Calculated properties

r2SCAN meta-GGA predicts that tetragonal NbPd14Zn (#123) has a number of electrons in occupied 4d states per Nb atom of 3.8, an occupied Nb 4d band centre relative to E_F of -3.43 eV, a number of electrons in occupied 4d states per Pd atom of 9.3, an occupied Pd 4d band centre relative to E_F of -2.69 eV, a number of electrons in occupied 3d states per Zn atom of 10 and an occupied Zn 3d band centre relative to E_F of -7.03 eV. r2SCAN meta-GGA gives monoclinic La8PdSn2 (#12) a number of electrons in occupied 5s states per Sn atom of 1.3, an occupied Sn 5s band centre relative to E_F of -7.20 eV, a number of electrons in occupied 5p states per Sn atom of 2.8 and an occupied Sn 5p band centre relative to E_F of -1.97 eV. r2SCAN+rVV10 predicts that orthorhombic Rb7O2BrCl2 (#44) has a number of electrons in occupied 4p states per Rb atom of 6.0, a centre of gravity of the occupied Rb 4p states with respect to the top of the valence band of -11.52 eV, a number of electrons in occupied 2p states per O atom of 5.4, a centre of gravity of the occupied O 2p states with respect to the top of the valence band of -0.33 eV, a number of electrons in occupied 4p states per Br atom of 5.8 and a centre of gravity of the occupied Br 4p states with respect to the top of the valence band of -4.11 eV. r2SCAN meta-GGA predicts that tetragonal UNpIr6 (#123) has a number of electrons in occupied 6d states per U atom of 3.4, an occupied U 6d band centre relative to E_F of -4.32 eV, a number of electrons in occupied 5f states per U atom of 2.8, an occupied U 5f band centre relative to E_F of -2.30 eV, a number of electrons in occupied 6d states per Np atom of 3.0 and an occupied Np 6d band centre relative to E_F of -3.87 eV. r2SCAN+rVV10 gives monoclinic C16H13N3O5 (#4) a number of electrons in occupied 2p states per C atom of 2.7, a centre of gravity of the occupied C 2p states with respect to the top of the valence band of -4.49 eV, a number of electrons in occupied 1s states per H atom of 0.7, a centre of gravity of the occupied H 1s states with respect to the top of the valence band of -5.35 eV, a number of electrons in occupied 2p states per O atom of 4.4 and a centre of gravity of the occupied O 2p states with respect to the top of the valence band of -3.48 eV. r2SCAN meta-GGA predicts that monoclinic AgIn5Sn (#15) has a number of electrons in occupied 4d states per Ag atom of 9.8, an occupied Ag 4d band centre relative to E_F of -5.25 eV, a number of electrons in occupied 5s states per In atom of 1.3, an occupied In 5s band centre relative to E_F of -4.83 eV, a number of electrons in occupied 5p states per In atom of 1.8 and an occupied In 5p band centre relative to E_F of -3.51 eV. r2SCAN meta-GGA predicts that monoclinic Tl2OsO2F4 (#12) has a number of electrons in occupied 6s states per Tl atom of 1.9, a centre of gravity of the occupied Tl 6s states with respect to the top of the valence band of -3.03 eV, a number of electrons in occupied 6p states per Tl atom of 0.4, a centre of gravity of the occupied Tl 6p states with respect to the top of the valence band of -4.52 eV, a number of electrons in occupied 5d states per Os atom of 5.1 and a centre of gravity of the occupied Os 5d states with respect to the top of the valence band of -4.71 eV. r2SCAN meta-GGA gives rhombohedral Sc8AsP3Te4 (#166) a number of electrons in occupied 3p states per P atom of 4.1, an occupied P 3p band centre relative to E_F of -3.53 eV, a number of electrons in occupied 5s states per Te atom of 1.7, an occupied Te 5s band centre relative to E_F of -12.24 eV, a number of electrons in occupied 5p states per Te atom of 4.7 and an occupied Te 5p band centre relative to E_F of -3.85 eV. r2SCAN+U gives CeZnB5O10 (P21/c) a number of electrons in occupied 2p states per B atom of 1.1, a centre of gravity of the occupied B 2p states with respect to the top of the valence band of -7.77 eV, a number of electrons in occupied 2p states per O atom of 4.9 and a centre of gravity of the occupied O 2p states with respect to the top of the valence band of -5.60 eV. r2SCAN meta-GGA gives tetragonal Hf9InSn2 (#123) a number of electrons in occupied 5d states per Hf atom of 3.1, an occupied Hf 5d band centre relative to E_F of -1.73 eV, a number of electrons in occupied 5s states per In atom of 1.0, an occupied In 5s band centre relative to E_F of -6.59 eV, a number of electrons in occupied 5p states per In atom of 2.5 and an occupied In 5p band centre relative to E_F of -2.76 eV. r2SCAN meta-GGA gives La3AuSi3 (Imm2) a number of electrons in occupied 3p states per Si atom of 2.9 and an occupied Si 3p band centre relative to E_F of -2.58 eV. r2SCAN meta-GGA predicts that rhombohedral Ca2YBiO6 (#148) has a number of electrons in occupied 2p states per O atom of 5.1 and a centre of gravity of the occupied O 2p states with respect to the top of the valence band of -1.27 eV.